Simulation summary

Within r²SCAN, an O atom (bonded to 1 In and 2 Ga; 2.97 Å from the defect) at an O vacancy holding one H (charge -1; as H on metal; the missing O was bonded to 2 In and 1 Ga; nearest metals Ga at 2.0 Å, In at 2.6 Å, In at 2.9 Å, Ga at 2.9 Å and Zn at 3.3 Å) in amorphous InGaZnO$_4$ with a low mass density of 5.53 g cm⁻³ (remark: such values missed their lab check; a learned potential made the glass; metals trap two of the electrons, and in HSE06 such forms are almost never as stable as charge +1) is found to have a ¹⁷O quadrupole coupling constant (C_Q) of 4.84 MHz and a quadrupole asymmetry parameter η of 0.73. $\mathrm{Pt_{Hf}}$ in HZO (space group Pc) (spin state with total moment 0 μB for defect charge -2 and 1 μB for defect charge -3, metastable form of the defect at charge -3) was studied in HISS (remark: one charge is never the lowest (negative U); such barriers missed their lab check, and real ones can be far lower), where its classical activation energy for electron capture at charge -2, from the CC diagram equals 0.06 eV and its E$_b$ (Marcus), electron capture, q = -2 equals 0.06 eV. N migration by the interstitial mechanism in Rh (space group Fm-3m) (at the highest saddle for diffusion in three dimensions, N next to 3 Rh) was studied in r²SCAN, where its N Bader charge equals -0.80 e and its N Bader volume equals 7.2 Å^3. Within ωB97M-V//PBE0-D3(BJ), the gas-phase reaction AsH2(tBu) → AsH3 + Me2C=CH2 (remark: not checked against measurements) is found to have an enthalpy of reaction at 298 K of 80.5 kJ mol⁻¹, a ΔG$_{rxn}$ at 298 K and 1 bar of 33 kJ mol⁻¹, a ΔG$_{rxn}$ at 500 K and 1 bar of 2 kJ mol⁻¹ and a ΔG$_{rxn}$ at 700 K and 1 bar of -29 kJ mol⁻¹. Within harmonic transition-state theory on optB88-vdW//rev-vdW-DF2, the Nb(CH$_2$)* ⟶ Nb* + CH$_2$* dissociation on the Si-terminated (10$\bar{1}$2) facet of NbSi$_2$ (remark: the same calculation in rev-vdW-DF2 missed its lab check on barriers; the surface itself rearranges) is found to have a log10 of the site-normalized backward rate constant in s⁻¹ at unit coverages, 300 °C of 7.1. polar orthorhombic (Pca21) Hf0.5Zr0.5O2 with Ge on 18.8% of the cation sites (stress-free, one quasi-random Hf13Zr13Ge6O64 cell, uniform polarization reversal with oxygen crossing the cation planes, through Pbcm) was studied in LDA (remark: the same calculation in r2SCAN+rVV10 missed its lab check; the polar phase is strongly distorted; real films switch at far lower fields), where its forward-switching intrinsic E$_c$, from the steepest gradient of the energy–polarization path equals 20.8 MV/cm and its E$_c$,int from the path's maximum slope, backward direction equals 18.1 MV/cm. Within r2SCAN+rVV10, Be-doped rock-salt MgO (1 Be replacing Mg in 16 formula units) ((111) film coherently strained by +1% in plane, Cm space group) (remark: not checked against measurements) is found to have a strain energy E$_{strain}$ relative to the zero-stress cell of 4.3 meV per formula unit and an average biaxial stress (+ tensile, − compressive) of 3.8 GPa. the gas-phase protolysis Ir(MeCp)(cod) + HCl → Ir(cod)Cl + MeCpH (MeCpH: 1-methylcyclopentadiene, cod: 1,5-cyclooctadiene) was studied in PW6B95-D3(BJ)//ωB97X-D3(BJ) (remark: the same calculation in ωB97M-V missed its lab check on transition metals' reaction enthalpies), where its ΔH$_{rxn}$ at 298 K equals 101.6 kJ mol⁻¹. A Zn atom (bonded to 4 O; to 5 O without the defect; 2.67 Å from the defect) at an O vacancy (charge +2; the missing O was bonded to 2 In and 1 Zn; nearest metals In at 2.1 Å, In at 2.4 Å, Zn at 2.7 Å, Ga at 3.1 Å and Zn at 3.4 Å) in amorphous InGaZnO_x (In/Ga/Zn molar ratio 2/1/2) was studied in HSE06 on r2SCAN geometries (remark: such values missed their lab check; a learned potential made the glass), where its C_Q(⁶⁷Zn) equals 13.2 MHz. aqueous [TeCl3(OH)(H2O)] (distorted square pyramidal, singlet) was studied in B3LYP-D4/C-PCM with no outer waters, where its highest harmonic vibrational frequency equals 3796 cm^-1. Within ωB97X-D3(BJ), the gas-phase ligand exchange MoO2Br2 + SiH(CH3)3 → MoH(O)2Br + SiBr(CH3)3 is found to have a r_Mo–H (new bond in product 1) of 1.70 Å, a Mayer bond order of the new Mo-H bond in the first product of 0.93, a Hirshfeld partial charge on the Mo atom of the first product of 0.83 e, an interatomic distance R(Si-Br) of the newly created bond in the second product of 2.24 Å, a Mayer bond order (MBO) of the newly formed Si–Br bond in the second product of 1.06 and a Hirshfeld atomic charge of Si in the second reaction product of 0.37 e. Within B2GP-PLYP-D3(BJ)//ωB97X-D3(BJ), gaseous Al(NMe2)3 (name: tris(dimethylamido)aluminium) is found to have an ionisation energy (vertical) of 7.91 eV.